{"formula": "non-crystalline Ga-Zn oxide of metal composition Ga:Zn = 1:1", "case": "O atom (bonded to 2 Ga and 1 Zn; 3.91 Å from the defect) at an O vacancy holding two H (charge +2; as one H on metal and a hydroxyl; the missing O was bonded to 2 Ga and 1 Zn; nearest metals Ga at 1.7 Å, Ga at 1.9 Å, Zn at 2.3 Å, Zn at 2.7 Å and Ga at 3.4 Å)", "xc": "HSE06 on r2SCAN geometries", "remark": "such values missed their lab check; a learned potential made the glass", "¹⁷O quadrupolar coupling constant C_Q [MHz]": 5.18}